First-principles data

## unsupported (-111) nanosheet comprising 6 cationic layers of m-Hf0.5Zr0.5O2 (P21/c), Hf and Zr in alternate planes, bare, doped with 1 Ce for Hf per 44 Å² cell, dopants in the middle layers
r2SCAN+rVV10 results
remark: not checked against measurements
mean CN_eff(Ce): 6.7
average Ce–ligand distance in the first coordination shell: 2.246 Å
mean net atomic charge of Ce from Bader analysis: 2.39 e
avg. bond-vector change (far from dopants): 0.01 Å